Computed values

Formula & Space group & Theory & Remark & Alloy formation enthalpy from the Pm$\bar{3}$m parent compounds Ca$_{3}$SnO and Sr$_{3}$SnO [meV/atom] \\
\hline
Sr$_{2}$CaSnO & P4/mmm & DFT-LDA & doubtful: the cell and its end members may not have kept one structure & 21.92 \\
SrCa$_{2}$SnO & P4/mmm & DFT-LDA & doubtful: the cell and its end members may not have kept one structure & 25.73 \\